Simulation summary

Crystal & Case & Functional & Remark & gas-phase electronic contribution to the activation free energy at 25 °C [kJ mol⁻¹] & Implicit solvation contribution to the free energy barrier at 25 °C [kJ mol⁻¹] & ZPE correction to the activation free energy at 25 °C [kJ mol⁻¹] & Thermal enthalpy correction to ΔG‡ (excluding ZPE) at 25 °C [kJ mol⁻¹] & −TΔS contribution to ΔG‡ at 25 °C [kJ mol⁻¹] \\
\hline
the aqueous cleavage of the Si-N bond of Si(OH)3-NHSiH3 (a cluster model of silicon nitride) by water & 6 further explicit waters, in pure water, associative path & ωB97M-V/SMD//B3LYP-D4 & this method missed its lab check; ωB97M-V's Si-N barriers are far below those from measured etch rates & -12.2 & 18.9 & 11.5 & -4.3 & 57.2 \\
reaction of the OH⁻ anion with ScF$_2$(H$_2$O)–OSc(OH)$_2$(H$_2$O) (model compound for Sc$_2$O$_3$) that cleaves the Sc–O linkage in water & hydrolysis reaction, 3 additional explicit waters, etchant concentration 1 mol/L & ωB97M-V/SMD//B3LYP-D4 & this method missed its lab check; the metal has fewer neighbors than in many solids, so may react far more easily than its film; the metal may hold too few waters; ωB97M-V's barriers on metals are below measured ones; forms with a further bridge, which can be much lower, were left out & 70.5 & -13.2 & -16.3 & 1.7 & -4.2 \\
F⁻ attack on a TaO(OH)$_2$-OTaO(OH)$_2$ cluster representing Ta$_2$O$_5$ with Ta–O bond rupture in aqueous medium & 6 additional explicit H₂O, etchant at 1 mol L⁻¹, path starting with binding of the new group at the metal center & ωB97M-V/SMD//B3LYP-D4 & this method missed its lab check; the metal has fewer neighbors than in many solids, so may react far more easily than its film; the metal may hold too few waters; ωB97M-V's barriers on metals are below measured ones; forms with a further bridge, which can be much lower, were left out & 66.4 & -6.2 & -2.8 & -0.6 & -0.8 \\
Si-N bond breaking by acid hydrolysis (H3O⁺ in water, Si3N4 cluster model SiF3-NHSi(OH)3) & 3 additional explicit H₂O, etchant at 1 mol L⁻¹, associative reaction path & ωB97M-V/SMD//B3LYP-D4 & this method missed its lab check; ωB97M-V's Si-N barriers are far below those from measured etch rates & 25.3 & -46.5 & 12.2 & -10.5 & 77.3 \\